formula; symmetry; functional; remark; result
MoFeGe; P-62m; r2SCAN; not the ground state; "DOS near EF (about ±0.2 eV) 0.652 states/eV per atom; spin polarization P close to the Fermi level -25.52 %; maximum site-projected spin moment 2.353 μB"
alpha-calcium; -; PBEsol; -; DOS near EF (about ±0.2 eV) 1.314 states/eV per atom